Simulation summary

Q: What does DFT (r2SCAN) give for HfZr2C2 [C2/m, no. 12]?
A: The lattice constant a is 5.751 Å, the lattice constant b is 9.904 Å, the lattice constant c is 3.317 Å, the density is 8.283 g/cm³, the mean distance to the nearest neighbour is 2.283 Å and the mean distance from C to its 6 nearest neighbours is 2.317 Å.

Q: What does DFT (LDA) give for KNa2As [Fm-3m, no. 225]?
A: The volume is 23.1 Å³ per atom.

Task: estimate the DFT (r2SCAN) result for RuPt3 [Pmmm, no. 47].
Answer: volume 14.8 Å³ per atom

Q: What does HSEsol give for TiMo2SiC4 [P3m1, no. 156]?
A: The bulk modulus is 223 GPa.

Q: What does r²SCAN+D3(BJ) give for HfSnSe2Te2 [P-3m1, no. 164]?
A: The formation energy is -0.71 eV per atom.

Q: What does DFT (r2SCAN) give for YPt2Ag [I4/mmm, no. 139]?
A: The resistivity times mean free path, ρλ (in the basal plane) is 17.00 10⁻¹⁶ Ω m² and the resistivity times mean free path, ρλ (along c) is 16.11 10⁻¹⁶ Ω m².

Task: estimate the hybrid DFT (HSE06) result for ordered Mg0.5Hg0.5Te [R3m, no. 160].
Answer: computed smallest direct gap 0.995 eV

Task: estimate the rVV10 result for silver(II) hexafluoroantimonate [P-1, no. 2].
Answer: density of states within about 0.4 eV of the Fermi level 0.263 states/eV per atom

Q: What does WC give for ZnPdCu2 [P4/mmm, no. 123] (remark: doubtful: the cell and its end members may not have kept one structure)?
A: The energy of mixing from PdCu and ZnCu in the Pm-3m structure is -155.0 meV/atom.

Task: estimate the r²SCAN-L result for TiZrGe [I4/mmm] (remark: doubtful: it includes the strain energy of another functional's geometry).
Answer: formation energy -0.45 eV per atom

Q: What does DFT-PBEsol give for AuSi [Immm, no. 71] (using the CuSi cell parameters)?
A: The lowest optical phonon at the zone centre (negative if imaginary) is 22.32 cm⁻¹.

Task: estimate the HLE16 result for CaAl2SnO6 [R3, no. 146] (remark: doubtful).
Answer: hole mass (harmonic mean over directions) 3.311 m_e